r²SCAN run on Pd₄YLaSi₄ (space group P4/mmm, #123) finished: calculated band gap = 0.0 eV
r2SCAN+SOC run on LiScTeSe (space group P3m1) finished: valence-band spin splitting = 0.00 meV, energy separation of the spin-split conduction bands = 0.00 meV
r²SCAN run on AuIrMg₂ (space group P4/mmm, #123) finished: free-carrier plasma frequency = 5.55 eV, square root of the mean-square Fermi velocity = 9.44 ×10⁵ m/s, figure of merit ρ_0λ = 15.9 ×10⁻¹⁶ Ω m², ω_p,min = 5.29 eV, maximum plasma energy ħω_p = 6.02 eV, resistivity scaling figure of merit ρλ for the best axis = 15.4 ×10⁻¹⁶ Ω m²
r²SCAN run on AlMo₂ScC₂ (space group P6₃/mmc, #194) finished: wavelength of the dip in R(λ) = 480 nm, dip reflectivity R_dip = 38 %
r²SCAN run on Ca2Au4Zn3Sn (space group P-4m2) finished: per-atom electron population of the occupied Sn(5p) states = 3.5, mean energy of the filled tin 5p states measured from the Fermi level = -3.16 eV
r²SCAN run on Nb₂La₅O₁₂ (space group C2/m, #12) finished: average La Bader charge = 2.16 e, average Nb Bader charge = 2.62 e, average O Bader charge = -1.34 e
r²SCAN run on Al₂TaTi (space group P4/mmm, #123) finished: stiffness matrix element C11 = 198 GPa, stiffness matrix element C12 = 141 GPa, stiffness matrix element C13 = 103 GPa, stiffness matrix element C33 = 217 GPa, stiffness matrix element C44 = 133 GPa, stiffness matrix element C66 = 121 GPa
r2SCAN+rVV10 run on Cr₂Se₂IBr (space group Pmm2, #25) finished: effective hole mass parallel to b = 0.099 mₑ, a-axis hole effective mass = 2.7 mₑ, hole mass parallel to the c-axis = 4.3 mₑ
r²SCAN run on CuNiCa₂As₂ (space group P-6m2, #187) finished: per-atom electron population of the occupied Ni(3d) states = 9.0, mean energy of the filled nickel 3d states measured from the Fermi level = -1.31 eV, per-atom electron population of the occupied Cu(3d) states = 9.8, mean energy of the filled copper 3d states measured from the Fermi level = -3.16 eV, per-atom electron population of the occupied As(4s) states = 1.7, mean energy of the filled arsenic 4s states measured from the Fermi level = -11.14 eV
r2SCAN+rVV10 run on Bi₂Mg (space group Cmcm, #63) finished: average Mg Bader charge = 1.45 e, average Bi Bader charge = -0.73 e
r²SCAN run on Sn₃Pd₂Sr₃ (space group Cmcm, #63) finished: per-atom electron population of the occupied Pd(4d) states = 9.4, mean energy of the filled palladium 4d states measured from the Fermi level = -2.94 eV, per-atom electron population of the occupied Sn(5s) states = 1.6, mean energy of the filled tin 5s states measured from the Fermi level = -7.12 eV, per-atom electron population of the occupied Sn(5p) states = 3.3, mean energy of the filled tin 5p states measured from the Fermi level = -1.91 eV
r²SCAN run on calcite calcium carbonate (space group R-3c, #167) finished: K/G = 2.47, longitudinal sound velocity = 6.87 km/s, transverse acoustic velocity = 3.52 km/s, Debye velocity = 3.95 km/s, T_D = 510 K, κ_L,min = 1.5 W m⁻¹ K⁻¹ [observed: longitudinal speed of sound 6.34 km/s (calcite), transverse speed of sound 3.35 km/s (calcite), Debye temperature 494.8 K (calcite, single crystal, 298 K, from elastic constants, Hill average from single-crystal elastic constants, ultrasonic pulse)]
HSE run on MnRb₂CsBr₅ (space group I4/mcm, #140) finished: calculated lowest direct bandgap = 5.01 eV
r²SCAN run on PtRu₂Y₅ (space group I4/mcm, #140) finished: free-carrier plasma frequency = 2.12 eV, square root of the mean-square Fermi velocity = 2.36 ×10⁵ m/s, figure of merit ρ_0λ = 28.1 ×10⁻¹⁶ Ω m², ω_p,min = 1.95 eV, maximum plasma energy ħω_p = 2.19 eV, resistivity scaling figure of merit ρλ for the best axis = 26.7 ×10⁻¹⁶ Ω m²
r²SCAN run on ordered Cu₃Sn₀.₅Ge₀.₅ (space group Pmm2, #25) finished: Im ε_inter at ħω = 0.5 eV = 69, Im ε_inter at ħω = 0.75 eV = 34, Im ε_inter at ħω = 1 eV = 17, Im ε_inter at ħω = 1.25 eV = 11, Im ε_inter at ħω = 1.5 eV = 9.9, Im ε_inter at ħω = 2 eV = 17
r²SCAN run on Co₃ScSi₇ (space group R-3c, #167) finished: free-carrier plasma frequency = 1.96 eV, square root of the mean-square Fermi velocity = 3.35 ×10⁵ m/s, figure of merit ρ_0λ = 50.5 ×10⁻¹⁶ Ω m², ω_p,min = 1.45 eV, maximum plasma energy ħω_p = 2.18 eV, resistivity scaling figure of merit ρλ for the best axis = 41.3 ×10⁻¹⁶ Ω m²
r²SCAN run on CrLuPoO₆ (space group P-31c, #163) finished: calculated band gap = 0.6 eV
HSE run on CoK₃O₃ (space group P6₃/m, #176) finished: calculated band gap = 3.6 eV
r²SCAN run on Ga₂RuCoY (space group I-4m2, #119) finished: mean atomic volume = 17 A^3/atom
r²SCAN run on AlIrU (space group P-62m, #189) finished: N(E_F) = 0.60 per eV per atom
r²SCAN run on In₂Zr₅Sc (space group Pbam, #55) finished: Im ε_inter at ħω = 3 eV = 13, Im ε_inter at ħω = 5 eV = 5.5
r²SCAN run on Ga₃ZnAg (space group Cmcm, #63) finished: calculated band gap = 0.0 eV
r²SCAN run on PdCuO₃ (space group Cmc2₁, #36) finished: nearest-neighbour bond length d(Cu–O) = 1.93 Å, nearest-neighbour bond length d(Pd–O) = 2.01 Å
r²SCAN run on LiNa₂As (space group P6₃/mmc, #194) finished: E_form = -0.6 eV/atom
r²SCAN run on Pt₃Ni (space group Cmmm, #65) finished: ⟨V_Bader⟩(Ni) = 10.3 Å^3, ⟨V_Bader⟩(Pt) = 15.8 Å^3
HSE run on C₂₀H₁₄S₂ (space group P-1, #2) finished: calculated band gap = 3.0 eV
r2SCAN+U run on Sr2BiFeO6 (space group I4/m) finished: E_form = -2.2 eV/atom
r2SCAN+rVV10 run on C₁₅H₁₃Cl₂N₃O₅ (space group Cc, #9) finished: calculated band gap = 2.5 eV
r²SCAN run on ordered Sr₄.₅Ca₀.₅Si₃ (space group I4/m, #87) finished: ρλ product along the least favorable axis = 678 ×10⁻¹⁶ Ω m²
r²SCAN run on Ga₃CuHf₂ (space group R-3m, #166) finished: average imaginary part of the interband relative permittivity (800–2500 nm) = 35
HSE run on Tl2CuPaSe4 (space group P2/m) finished: calculated band gap = 0.8 eV
r2SCAN+rVV10 run on Na₃I₂Br (space group Immm, #71) finished: splitting of the top two valence bands = 0.14 eV